First-principles data

Calculations on Ni(tmeda)Cl2 adsorbed on Al-terminated Ni2Al3(10-11) (tmeda: tetramethylethylenediamine) with optB88-vdW//rev-vdW-DF2 (remark: the same calculation in rev-vdW-DF2 missed its lab check on binding energies) yield a ΔG of adsorption at 200 °C and a pressure of 10 Pa, harmonic adsorbate model of -3.69 eV, a ΔG of adsorption at 300 °C and a pressure of 10 Pa, harmonic adsorbate model of -3.41 eV and a ΔG of adsorption at 400 °C and a pressure of 10 Pa, harmonic adsorbate model of -3.14 eV. Calculations on MeCpH adsorbed on Si-terminated ZrSi2(021) (axes c < a < b) (MeCpH: 1-methylcyclopentadiene) with r2SCAN+rVV10//rev-vdW-DF2 (remark: the same calculation in rev-vdW-DF2 missed its lab check on binding energies) yield a ΔG of adsorption at 200 °C and a pressure of 10 Pa, harmonic adsorbate model of -0.27 eV, a ΔG of adsorption at 300 °C and a pressure of 10 Pa, harmonic adsorbate model of 0.02 eV and a ΔG of adsorption at 400 °C and a pressure of 10 Pa, harmonic adsorbate model of 0.32 eV. Calculations on cyclo-CH(CH2CH3)CH2CH2CH2CH2_ads at the Ir(100) surface with r2SCAN+rVV10//rev-vdW-DF2 (remark: the same calculation in rev-vdW-DF2 missed its lab check on binding energies) yield a ΔG of adsorption at 200 °C and a pressure of 10 Pa, harmonic adsorbate model of 0.05 eV, a ΔG of adsorption at 300 °C and a pressure of 10 Pa, harmonic adsorbate model of 0.31 eV and a ΔG of adsorption at 400 °C and a pressure of 10 Pa, harmonic adsorbate model of 0.57 eV. With rev-vdW-DF2, we obtain for MoH2Cp2 adsorbed on Mo(111) (remark: this method missed its lab check on binding energies; an adsorbate's ring lies on the surface, and has nearly left its metal; some starts fell apart, so it may be short-lived) a ΔG of adsorption at 200 °C and a pressure of 10 Pa, harmonic adsorbate model of -4.04 eV, a ΔG of adsorption at 300 °C and a pressure of 10 Pa, harmonic adsorbate model of -3.76 eV and a ΔG of adsorption at 400 °C and a pressure of 10 Pa, harmonic adsorbate model of -3.48 eV. With optB88-vdW//rev-vdW-DF2, we obtain for SiH3Br adsorbed on Si/Ti-terminated C54-TiSi2(131) (axes a < b < c) (remark: the same calculation in rev-vdW-DF2 missed its lab check on binding energies; some starts fell apart, so it may be short-lived) a ΔG of adsorption at 200 °C and a pressure of 10 Pa, harmonic adsorbate model of -0.40 eV, a ΔG of adsorption at 300 °C and a pressure of 10 Pa, harmonic adsorbate model of -0.15 eV and a ΔG of adsorption at 400 °C and a pressure of 10 Pa, harmonic adsorbate model of 0.09 eV. With RPBE//rev-vdW-DF2, we obtain for CH2CNH on Co/Si-terminated CoSi2(110) (remark: the same calculation in rev-vdW-DF2 missed its lab check on binding energies) a ΔG of adsorption at 200 °C and a pressure of 10 Pa, harmonic adsorbate model of -0.08 eV, a ΔG of adsorption at 300 °C and a pressure of 10 Pa, harmonic adsorbate model of 0.21 eV and a ΔG of adsorption at 400 °C and a pressure of 10 Pa, harmonic adsorbate model of 0.49 eV. With RPBE//rev-vdW-DF2, we obtain for SiF2 adsorbed on the Si-terminated HfSi(210) surface (b < c < a) (remark: the same calculation in rev-vdW-DF2 missed its lab check on binding energies) a ΔG of adsorption at 200 °C and a pressure of 10 Pa, harmonic adsorbate model of -0.06 eV, a ΔG of adsorption at 300 °C and a pressure of 10 Pa, harmonic adsorbate model of 0.20 eV and a ΔG of adsorption at 400 °C and a pressure of 10 Pa, harmonic adsorbate model of 0.45 eV. Calculations on AlClF2 adsorbed on Al-terminated D023-ZrAl3(110) with RPBE//rev-vdW-DF2 (remark: the same calculation in rev-vdW-DF2 missed its lab check on binding energies) yield a ΔG of adsorption at 200 °C and a pressure of 10 Pa, harmonic adsorbate model of -0.36 eV, a ΔG of adsorption at 300 °C and a pressure of 10 Pa, harmonic adsorbate model of -0.10 eV and a ΔG of adsorption at 400 °C and a pressure of 10 Pa, harmonic adsorbate model of 0.16 eV.